First-principles data

bare Rh(111) surface, band of the umbrella of CH3 bonded to Si (3 modes per cell) at the reacting site after the step SiMe3(NMe2) → SiMe3* + NMe2*, slab model with a cell area of 1.0 nm² by r²SCAN+rVV10 (remark: such values missed their lab check in r2SCAN+rVV10; the product may have lower forms) -> intensity-weighted band centre (harmonic) 1243 cm^-1, harmonic frequency with H replaced by D 971 cm^-1
wurtzite GaN (P63mc), As on N's site next to B on Ga's site, charge +1, Cs symmetry, local vibrational mode: the 3rd highest of 7, mostly of atoms other than the defect's B, in a phonon gap by PBEsol at r²SCAN's lattice (remark: its lab check passed, but had no case like this) -> harmonic vibrational wavenumber 497 cm^-1
2H-tungsten(IV) sulfide, substitutional carbon impurity at the sulfur site paired with a sulfur monovacancy, 2H polytype, at the measured lattice, charge -1, Cs but nearly C3v symmetry, local vibrational mode: the highest of 3 by r2SCAN -> harmonic vibrational wavenumber 776 cm^-1, harmonic frequency with ¹³C substituted for ¹²C at the defect C atom 747 cm^-1
bare Cu(110) surface, band of the symmetric C-H stretch of CH3 bonded to Si (3 modes per cell) at the reacting site after the step SiMe3(NMe2) → SiMe3* + NMe2*, slab model with a cell area of 1.1 nm² by rev-vdW-DF2 (remark: such values missed their lab check in r2SCAN+rVV10; the product may have lower forms) -> intensity-weighted band centre (harmonic) 2903 cm^-1
α-cristobalite SiO₂(101) surface with 4.9 single silanol groups per nm², band of the torsion of OH bonded to Si (one mode per cell) at the reacting site before the step Zn-O-H* + Hf(NMe2)4 → Zn-O-Hf(NMe2)3* + HNMe2 (earlier: ZnMe2 binds at O-H and loses Me as CH4, then H2O replaces the grafted group's Me with OH, releasing CH4), slab model with a cell area of 1.6 nm² by rev-vdW-DF2 (remark: such values missed their lab check in r2SCAN+rVV10) -> ω_harm 921 cm^-1
saturated AlN(101̄0) with one Al–NH₂ bond per topmost Al and one N–H bond per topmost N, gain peak (mostly the antisymmetric C-H stretch of CH3 bonded to N; the 2nd highest in wavenumber of 3 such) in the infrared difference spectrum (after less before, reacting groups only, field normal to the surface, 20 cm-1 line width) of the step N-H* + Hf(NMe2)4 → N-Hf(NMe2)3* + HNMe2, slab model with a cell area of 0.9 nm² by r²SCAN+rVV10 (remark: noisy force constants; the product may have lower forms) -> ω_harm 3015 cm^-1
zinc-blende gallium monoarsenide (F4̄3m), substitutional silicon impurity at the arsenic site paired with a lithium interstitial, charge 0, C3v symmetry, local vibrational mode: the 3rd highest of 4, shared by the defect's Si and Li, 2-fold degenerate by RPBE at r²SCAN's lattice -> vibrational wavenumber in the harmonic approximation using a cell with 64 sites and a single k point 357 cm^-1
Ir(111) covered by a quarter monolayer of fcc-hollow O in a (2×2) structure, band of the skeletal bend at CH bonded to two C and Ru (mixed with the antisymmetric Ru-C stretch of CH bonded to two C and Ru; the 3rd highest in wavenumber of 3 such; 2 modes per cell) at the reacting site after the step Ru(EtCp)2 → C14H17Ru* + H* (Ru(EtCp)2 dissociates at a C-H bond of an ethyl's CH3), slab model with a cell area of 1.0 nm² by PBEsol (remark: such values missed their lab check in r2SCAN+rVV10; the product may have lower forms) -> intensity-weighted band centre (harmonic) 583 cm^-1
alpha-Al2O3 (R-3c), C on Al's site next to Cl on O's site, charge 0, C1 symmetry, local vibrational mode: the highest of 2 by PBEsol at r²SCAN's lattice (remark: its lab check passed, but had no case like this) -> harmonic vibrational wavenumber 1051 cm^-1
(2×1) reconstruction of clean Si(001), band of the rock of AsH2 bonded to Si (one mode per cell) at the reacting site after the step AsH3(g) → AsH2* + H* (at the two atoms of one dimer (bare Si and bare Sn)), slab model with a cell area of 2.4 nm² by PBEsol (remark: the product may have lower forms) -> ω_harm 609 cm^-1
bare Ru(0001) surface, band of the antisymmetric C-H stretch of CH3 bonded to N (2 modes per cell) at the reacting site before the step NMe2* → NMe* + CH3* (earlier: NMe2 is adsorbed alone), slab model with a cell area of 1.0 nm² by r²SCAN+rVV10 (remark: such values missed their lab check in r2SCAN+rVV10) -> intensity-weighted band centre (harmonic) 3036 cm^-1, band position with Morse anharmonic correction 2871 cm^-1, harmonic frequency with H replaced by D 2251 cm^-1
β-Si3N4(0001) with 6.0 NH2 and 6.0 NH per nm², band of the symmetric C-H stretch of CH3 bonded to O (2 modes per cell) at the reacting site after the step N-H* + Si(nPr)(OMe)3 → N-Si(nPr)(OMe)2* + MeOH, 1.5 nm² cell by rev-vdW-DF2 (remark: such values missed their lab check in r2SCAN+rVV10; the product may have lower forms) -> intensity-weighted band centre (harmonic) 2901 cm^-1
amorphous InGaZnO₄ slab bearing 6.9 OH per square nanometer of surface, band of the antisymmetric C-H stretch of CH3 bonded to C (mixed with the antisymmetric C-H stretch of CH2 bonded to C and Zn; 3 modes per cell) at the reacting site after the step O-H* + ZnEt2 → O-ZnEt* + C2H6, slab model with a cell area of 1.2 nm² by r²SCAN+rVV10 (remark: such values missed their lab check in r2SCAN+rVV10; one small patch, and a learned potential made the glass; noisy force constants; the product may have lower forms) -> intensity-weighted band centre (harmonic) 3063 cm^-1, band position with Morse anharmonic correction 2930 cm^-1, harmonic frequency with H replaced by D 2267 cm^-1
hafnium(IV) oxide (HfO₂) (Pca2₁), substitutional nitrogen impurity at the oxygen site paired with a substitutional tantalum impurity at the hafnium site, charge 0, at a 4-fold site of O, C1 symmetry, local vibrational mode: the only one by RPBE at r²SCAN's lattice (remark: its lab check passed, but had no case like this; may lie within the host's longitudinal optical band) -> harmonic vibrational wavenumber 789 cm^-1
ZB indium monophosphide, phosphorus antisite on the indium site paired with a substitutional sulfur impurity at the phosphorus site, charge +1, C3v symmetry, local vibrational mode: the 6th highest of 6 found about its light atoms, 2-fold degenerate, in a phonon gap by r2SCAN (remark: its lab check passed, but had no case like this; further local modes may be missing) -> harmonic vibrational wavenumber 185 cm^-1
A-type lanthanum sesquioxide, substitutional germanium impurity at the lanthanum site paired with the oxygen self-interstitial, charge -1, C1 but nearly Cs symmetry, local vibrational mode: the highest of 5, mainly a stretch of Ge-O by PBEsol at r²SCAN's lattice (remark: its lab check passed, but had no case like this; the structure may be metastable in r2SCAN; the structure changed as it relaxed) -> harmonic vibrational wavenumber 741 cm^-1
2H-moly disulfide, substitutional carbon impurity at the sulfur site paired with a substitutional tungsten impurity at the molybdenum site, 2H polytype, at the measured lattice, charge -1, Cs symmetry, local vibrational mode: the 2nd highest of 3 by HSE06 -> harmonic vibrational wavenumber 596 cm^-1
4H-carborundum, substitutional boron impurity at the silicon site paired with a substitutional magnesium impurity at the silicon site, 4H polytype, charge 0, C1 symmetry, local vibrational mode: the 3rd highest of 3, mostly of atoms other than the defect's B, in a phonon gap by HSE06 at r²SCAN's lattice (remark: its lab check passed, but had no case like this; the ground state's spin is unsure) -> harmonic vibrational wavenumber 673 cm^-1
Si₀.₅Ge₀.₅(100), dimers OH-terminated on Si and H-terminated on Ge, alternating sides along the row, loss peak (mostly the Ge-H stretch of GeH bonded to Ge and two Si) in the infrared difference spectrum (after less before, reacting groups only, field normal to the surface, 20 cm-1 line width) of the step O-H* + Hf(NMe2)4 → O-Hf(NMe2)3* + HNMe2, slab model with a cell area of 1.2 nm² by r²SCAN+rVV10 (remark: one random arrangement of the alloy; the product may have lower forms) -> ω_harm 2036 cm^-1
diamond-cubic germanium, boron substitutional paired with a phosphorus substitutional, at the measured lattice, charge 0, C3v symmetry, local vibrational mode: the 3rd highest of 4, 2-fold degenerate by PBEsol -> vibrational wavenumber in the harmonic approximation using a cell with 64 sites and a single k point 322 cm^-1
zinc-blende GaSb (F-43m), Ga on Sb's site next to interstitial H, charge -1, Cs but nearly C3v symmetry, local vibrational mode: the highest of 5, an asymmetric Ga-H-Ga stretch by HSE06 at r²SCAN's lattice (remark: rough, as the stretch pulls hard on its neighbours) -> vibrational wavenumber in the harmonic approximation using a cell with 64 sites and a single k point 1922 cm^-1
bare Al(111) surface, band of the antisymmetric Mo-F stretch of F bonded to Al and Mo (mixed with the motion of the slab's own bonds; 2 modes per cell) at the reacting site after the step MoF6 → MoF5* + F*, slab model with a cell area of 1.1 nm² by PBEsol (remark: such values missed their lab check in r2SCAN+rVV10; the product may have lower forms; less sure, as it couples to atoms that were held) -> intensity-weighted band centre (harmonic) 345 cm^-1
bare Mo(110), band of the rock of CH3 bonded to C (mixed with the bend of CH bonded to two C and N; the 4th highest in wavenumber of 8 such; 2 modes per cell) at the reacting site after the step SiH3(NiPr2) → SiH3* + NiPr2*, 1.1 nm² cell by rev-vdW-DF2 (remark: such values missed their lab check in r2SCAN+rVV10; the product may have lower forms) -> intensity-weighted band centre (harmonic) 856 cm^-1